| crystal | space group | case | method | remark | result | measured |
|---|---|---|---|---|---|---|
| Sc-W-Rh compound Sc2WRh9 | P4/mmm, no. 123 | Ta_Sc, substitution level 1/8 | DFT (r2SCAN) | - | a 3.869 Å; c lattice constant 11.65 Å; mean distance between the dopant and its 12 nearest neighbours 2.730 Å; change in average atomic volume -0.233 % | - |
| diamond cubic Si | Fd-3m | - | r²SCAN+rVV10 | - | calculated width of the largest electronic gap close to EF 0.726 eV; calculated energy gap between occupied and unoccupied states 0.726 eV | band gap = 1.11 eV (diamond, 298 K) |
| YRuSi (yttrium ruthenium silicide) | P4/nmm, no. 129 | Ti_Ru, substitution level 1/8 | r²SCAN+SOC | - | DOS within ~0.4 eV of EF 0.667 states/eV per atom | - |
| ordered ZnSe0.75Te0.25 | Amm2, no. 38 | neutral Zn_Te, 32-atom supercell | MS-B86bl | doubtful: the moment doesn't fit the electron count, so bands are partly filled on this k-mesh | M_tot per cell 1.889 Bohr magnetons; largest on-site spin moment 0.209 Bohr magnetons | - |
| L10 TaIr (110) surface | - | 8.1 Å thick film | DFT (r2SCAN) | - | work function φ 4.70 eV | - |
| Nb4WAl | C2/m | - | DFT (LDA) | - | DOS within ~0.4 eV of EF 0.971 states/eV per atom | - |
| Sc3P (scandium phosphide) | Pnma, no. 62 | (010) surface plane, 8.3 Å thick film | DFT (r2SCAN) | - | surface energy per unit area 1.56 J m-2 | - |
| ordered SrSe0.8Te0.2 (001) surface | I4/m, no. 87 | 6.3 Å thick film | r²SCAN+D3(BJ) | - | VBM depth below vacuum 4.80 eV | - |
| V-Mn-Al compound VMn2Al5 | I4/mmm, no. 139 | neutral Va_V, 32-atom supercell | DFT (PBEsol) | - | DOS within ~0.4 eV of EF 0.495 states/eV per atom; spin polarisation in the vicinity of the Fermi level -21.19 %; M_tot per cell 17.16 Bohr magnetons; largest on-site spin moment 2.252 Bohr magnetons | - |
| alpha-Sr2VO4 | I4/mmm, no. 139 | - | PBEsol+DMFT | - | maximum long-time d-shell magnetic moment in the paramagnetic phase 0.691 Bohr magnetons; maximum equal-time d-shell moment 1.577 Bohr magnetons | - |
| Co-Cu compound Co3Cu | P3m1, no. 156 | Zn_Cu (site 3 of 3), 11.1% Zn doping | DFT (r2SCAN) | - | DOS within ~0.4 eV of EF 0.683 states/eV per atom; spin polarisation in the vicinity of the Fermi level -60.47 %; M_tot per cell 46.95 Bohr magnetons; largest on-site spin moment 1.826 Bohr magnetons | - |
| Mo-Pt-Pd compound MoPtPd | Imm2, no. 44 | - | DFT (r2SCAN) | - | DOS within ~0.2 eV of EF 0.637 states/eV per atom; mean Fermi speed 4.837 10⁵ m/s | - |
| Sn5Ge5Si2 | P3m1, no. 156 | Sb_Ge (site 1 of 5), substitution level 1/15 | r²SCAN+D3(BJ)-ATM | doubtful: it includes the strain energy of another functional's geometry | energy of substitution 0.60 eV | - |
| Sr-Mg-Al compound SrMg6Al2 | P4/mmm, no. 123 | neutral N_i, 72-atom supercell | HISS | - | DOS within ~0.4 eV of EF 0.368 states/eV per atom | - |
| SrCa4MgO6 (strontium calcium magnesium oxide) | C2/m, no. 12 | - | SevenNet-l3i5+D3(BJ) (machine-learned potential) | - | transverse sound velocity vt of the polycrystalline aggregate 4.271 km/s; ΘD (elastic) 590.1 K | - |
| Co2Zr3Si4 (cobalt zirconium silicide) | C2/m, no. 12 | Mo_Zr (13-fold site), substitution level 1/9 | optB88-vdW | doubtful: it includes the strain energy of another functional's geometry | energy of substitution 1.66 eV | - |